Calculated properties

US2I2 in C2/m by r2SCAN+rVV10 → monolayer ionization energy 5.84 eV, electron affinity E_EA of the free-standing monolayer 4.86 eV, vertical distance between the top and bottom atoms of a layer 4.08 Å, center-to-center distance between adjacent layers in the bulk 7.09 Å, d_min (interlayer, atom to atom) 4.08 Å